Simulation summary

[r2SCAN meta-GGA] alpha-Al2O3 [R-3c], Cr on Al's site, net spin 2 μB at charge +1 and 3 μB at charge 0 (remark: such barriers missed their lab check, and real ones can be far lower): non-radiative hole-capture barrier by Marcus theory, starting from charge state 0 = 0.00 eV